Computed values

We ran PBE on orthorhombic disodium oxide (space group No. 62) and found that its mass per unit volume is 2.504 g/cm^3, its average nearest-neighbor distance ⟨dNN⟩ is 2.371 Å, its a is 6.127 Å, its b-axis length is 3.755 Å, its c-axis lattice parameter is 7.147 Å and its shortest interatomic distance involving Na is 2.367 Å. Experimentally, Na2O (fluorite, Fm-3m) has a density of 2.39 g/cm³ (X-ray).

We ran r2SCAN on Zn2STe (space group Cm) and found that its mass per unit volume is 5.061 g/cm^3, its average nearest-neighbor distance ⟨dNN⟩ is 2.411 Å, its a is 26.63 Å, its b-axis length is 4.077 Å, its c-axis lattice parameter is 7.048 Å and its conventional unit-cell parameter β is 94.86 degrees.

We ran r2SCAN on rhombohedral GeZrO4 (space group No. 166) and found that its mass per unit volume is 6.269 g/cm^3, its average nearest-neighbor distance ⟨dNN⟩ is 2.022 Å, its a is 3.570 Å, its c-axis lattice parameter is 32.81 Å and its average distance from the Ge site to its 8 nearest neighbors is 2.083 Å.

When rhombohedral PbCs2Cl3I3 (space group No. 160) is calculated with PBEsol, the mass per unit volume is 4.537 g/cm^3, the average nearest-neighbor distance ⟨dNN⟩ is 2.971 Å, the a is 8.016 Å, the c-axis lattice parameter is 18.95 Å and the average distance from the Pb site to its 3 nearest neighbors is 2.575 Å.